Computed values

Within HISS+SOC, a Mg1 Pb3 S2 Se2(112̄0) slab (R3m, no. 160) (4.1 Å thick film) is found to have a calculated energy gap of 2.8 eV. Within DFT (PBEsol), the (010) surface of TaNb5Ru6 (Immm) (10.3 Å film) is found to have a vacuum work function of 4.3 eV. Within r2SCAN meta-GGA, the (110) surface of PtCu2 (I41/amd) (7.8 Å film) is found to have a surface energy per unit area of 2.0 J m-2. Scandium replacing yttrium in zircon-type YVO₄ (1/6 substitution) was studied in optB88-vdW (remark: doubtful: it includes the strain energy of another functional's geometry), where its ΔE_sub equals 1.2 eV. A neutral copper vacancy defect (8-fold site) in Cu5 Mg1 (P6/mmm, no. 191) (36-atom supercell) was studied in HSE12s, where its DOS near EF (about ±0.4 eV) equals 0.267 states/eV per atom. a Co4 P2 Zr1(001) slab (P4₂/mnm, no. 136) (7.0 Å thick film) was studied in DFT (PBEsol), where its mean nearest-neighbour distance equals 2.266 Å, its film thickness measured between the outermost atomic centers equals 5.449 Å and its minimum interatomic distance equals 2.185 Å. Within HSE06 hybrid DFT, tungsten replacing niobium (5-fold site) in tetragonal Nb₄N₃ (1/20 substitution) (remark: doubtful: it includes the strain energy of another functional's geometry) is found to have a ΔE_sub of 2.1 eV. Ag1 B2 Ba2 O6 (C2/m, no. 12) was studied in HSE06 hybrid DFT, where its DOS near EF (about ±0.4 eV) equals 0.090 states/eV per atom. Within SOGGA, a neutral nitrogen interstitial defect in Cu1 Ga1 Pd6 (P4/mmm, no. 123) (32-atom cell, chemical potentials of the pure elements) (remark: doubtful: it includes the strain energy of another functional's geometry) is found to have a ΔEf of 1.5 eV. Within DFT (PBEsol), Rh substituting for Co (site 2 of 3) in Ti3IrCo2 (P-3m1) (1 in 12) is found to have a ΔE_sub of -0.6 eV. Within DD-RSH-CAM, Br3 Cl1 Fr4 (Pm3̄m, no. 221) is found to have a calculated maximum gap around the Fermi energy of 7.141 eV and a calculated HOMO-LUMO energy gap ΔEHL of 7.141 eV. Within r2SCAN meta-GGA, CePt2 (Fd-3m) is found to have a DOS near EF (about ±0.4 eV) of 0.905 states/eV per atom, a spin polarisation of the electronic states near the Fermi level of 47.20 % and a largest local magnetic moment (spin contribution) of 0.966 Bohr magnetons.